DFT results

At the BEEF-vdW level, silver zinc telluride (AgZnTe2) (Cm) (remark: doubtful: it includes the strain energy of another functional's geometry) shows a relative energy vs. I-42d ordering of -9.451 meV per atom.
At the RPA@r2SCAN level, lithium aluminate (LiAlO2) (I-42d) (I-4 ordering) shows a relative energy vs. I-42d ordering of -0.003 meV per atom.
At the MACE-MPA-0 (machine-learned potential) level, CuInS2 (P1) shows a relative energy vs. I-42d ordering of 29.46 meV per atom.
At the HSE06 level, silver indium telluride (AgInTe2) (Amm2) (remark: doubtful: it includes the strain energy of another functional's geometry) shows a relative energy vs. I-42d ordering of 74.35 meV per atom.
At the HSE06 level, indium tin selenide (In2SnSe) (Amm2) (remark: doubtful: it includes the strain energy of another functional's geometry) shows a relative energy vs. I-42d ordering of 64.83 meV per atom.
According to PBEsol, Ga2AsSb (Amm2) has a relative energy vs. I-42d ordering of 12.81 meV per atom.
At the RPA@r2SCAN level, cadmium silicon arsenide (CdSiAs2) (Cm) (remark: doubtful: it includes the strain energy of another functional's geometry) shows a relative energy vs. I-42d ordering of 208.7 meV per atom.
At the PBEsol+D3 level, BeSiSb2 (Amm2) (remark: doubtful: it includes the strain energy of another functional's geometry) shows a relative energy vs. I-42d ordering of 56.06 meV per atom.